DFT results

HSE06 predicts that In$_4$BAs$_3$Sb$_2$ (space group Cm) has a density of states within about 0.2 eV of the Fermi energy of 0.036 states/eV per atom.
PBEsol predicts that C15 TaV2 (space group Fd-3m) (+1.6% biaxial strain in the (111) plane, other dimensions held) has a density of states within about 0.2 eV of the Fermi energy of 1.567 states/eV per atom, a strain energy per atom of 10.08 meV per atom and an average of the two in-plane principal stresses (tension taken as positive) of 6.595 GPa.
PBEsol gives TaRuRhGa (space group F-43m) a density of states within about 0.2 eV of the Fermi energy of 0.947 states/eV per atom and a mean magnitude of the group velocity on the Fermi surface of 2.454 10⁵ m/s.
rev-vdW-DF2 gives GaHf$_2$C (space group P6$_3$/mmc) a density of states within about 0.2 eV of the Fermi energy of 0.299 states/eV per atom.
HSE06 predicts that Co$_3$Ni$_2$Rh (space group P4/mmm) (remark: doubtful: it relaxed to a cell whose proportions differ from the given one's by over 8%) has a density of states within about 0.2 eV of the Fermi energy of 0.372 states/eV per atom, a spin polarization near E$_F$ of -40.39 % and a maximum site-projected spin moment of 2.185 μB.
vdW-DF2 gives InRhZr$_4$ (space group P4/mmm) a density of states within about 0.2 eV of the Fermi energy of 0.799 states/eV per atom.
TM gives Al$_2$LaCaSi$_2$ (space group P-3m1) a density of states within about 0.2 eV of the Fermi energy of 0.416 states/eV per atom.
PBEsol gives ZnMo$_2$ (space group P-3m1) a density of states within about 0.2 eV of the Fermi energy of 0.388 states/eV per atom, a mean magnitude of the group velocity on the Fermi surface of 5.826 10⁵ m/s, a Voigt–Reuss–Hill shear modulus of 69.54 GPa, a Young's modulus E in the Hill approximation of 188.6 GPa, a C$_{11}$ of 356.5 GPa and a C$_{12}$ of 172.8 GPa.